* tetragonal SrTiO3, Os_{Ti} defect, charge +3, spin 1/2, about C1 symmetry: r²SCAN on HSE06 geometries (remark: some of the distortion may be the host's own) sum of O atomic spin populations 0.40 electrons, sum of Os atomic spin populations 0.56 electrons, sum of Sr atomic spin populations 0.01 electrons, sum of Ti atomic spin populations 0.02 electrons
* cubic Y2O3, Si_{Y}-Zr_{Y} pair, charge +1, spin 1/2, on the Y site with 6 O at a mean 2.28 Å and the Y site with 6 O at a mean 2.28 Å, about C1 symmetry: HSE (remark: this charge is never the stable one) sum of O atomic spin populations 0.34 electrons, sum of Si atomic spin populations 0.01 electrons, sum of Y atomic spin populations 0.20 electrons, sum of Zr atomic spin populations 0.45 electrons